α-cristobalite SiO2(101) surface with a single-silanol density of 4.9 nm⁻², reaction O-Co(EtCp)* + H2O → O-Co(OH)* + EtCpH (co-reactant's ligand exchange; following O-H* + Co(EtCp)2 → O-Co(EtCp)* + EtCpH; the grafted Co is bonded to one O and one OH of the surface), surface supercell of 1.63 nm²
functional: r2SCAN+rVV10
remark: its electronic state is in doubt
change in activation energy on including ZPE, with the adsorbed state as the initial state: -0.19 eV
zero-point vibrational contribution to ΔE_ads in the pre-reaction state: 0.15 eV

otherwise clean Ge(001)-(2×1) surface, reaction AsH2* → AsH* + H* (decomposition of an adsorbed fragment; the group's H moves to a surface Ge atom that is three or more bonds from its site, and its As atom bonds to a surface Ge atom that is two bonds from its site) at the two atoms of one dimer (Ge-AsH2 and Ge-H), surface supercell of 2.56 nm²
functional: r2SCAN+rVV10
remark: other bonds change too; the saddle covers only part of the step
zero-point energy correction to the activation energy: -0.10 eV